amorphous InGaZnO<sub>4</sub> with a low mass density of 5.24 g cm⁻³, O atom (bonded to 1 In, 1 Ga and 1 Zn at 1.80 to 2.17 Å) (the lower in coupling of 2 such), sample 6, generated by quenching, no defect introduced / r²SCAN (remark: such values missed their lab check; a learned potential made the glass; the sign means little, as η is near 1) / C_Q (e²qQ/h) of ¹⁷O: 4.34 MHz / EFG asymmetry parameter η: 0.96